crystal	space group	system	method	remark	result
InGa5Al2N8	I-4m2	+1% biaxial strain in the (001) plane	PBEsol	-	effective mass of electrons 0.18 mₑ
In2NAs	P3m1	-	PBEsol	-	cell length a 3.857 Å; unit cell dimension c 6.577 Å; D_calc 6.243 g/cc; average nearest-neighbor distance 2.286 Å
Al2COZr4	P-31m	-	MACE-MPA-0 (machine-learned potential)	-	E_f -1.06 eV atom⁻¹
ZnZr2	I4/mmm	at the lattice parameters of AuZr2	LDA	without LO-TO splitting	top zone-centre optical mode 183 cm⁻¹
PbTi2SnO6	R32	-	r2SCAN	-	computed Eg^dir 1.351 eV
MgO3Zn2	P3m1	(0001) plane strained biaxially by +1.5%, remaining dimensions unchanged	PBE	without LO-TO splitting	top zone-centre optical mode 546 cm⁻¹
BrKLaN	R3m	-0.8% (11-20) biaxial strain	HSE06	-	computed energy gap 3.21 eV
Ag2BiO3	Pc	+3.38% shear strain between [100] and [010]	MACE-MPA-0 (machine-learned potential)	-	ΔE vs. the undeformed cell 0.806 meV atom⁻¹; shear stress τ 0.494 GPa
Pb2S6ScTa	C2/m	[100] axis strained by +1%, remaining dimensions unchanged	PBE	doubtful	effective mass of electrons 0.45 mₑ
Mo2S3Se	-	sheet, +0.5% biaxial strain in its plane	GLLB-SC	-	mh* (harmonic average over directions) 0.571 mₑ
CaCd2N2	I4/mmm	-	MACE-MPA-0 (machine-learned potential)	-	V/N 17.3 Å^3/atom
ordered In0.5Sc0.5N	R3m	-	WC	-	effective mass of electrons 0.20 mₑ
SSeTi	P6_3mc	-	LDA	doubtful	electronic density of states near the Fermi level (within about 0.2 eV) 0.286 states/eV per atom
Nb2S8SnZr	P3m1	-	GFN1-xTB (tight binding)	doubtful: it relaxed to a cell whose proportions differ from the given one's by over 8%	electronic density of states near the Fermi level (within about 0.4 eV) 0.718 states/eV per atom
S2SeZn3	Cm	-	r2SCAN	-	V/N 20.6 Å^3/atom
Se4TaW	P-6m2	uniaxial [11-20] strain of +0.75%	rev-vdW-DF2	-	electronic density of states near the Fermi level (within about 0.2 eV) 0.419 states/eV per atom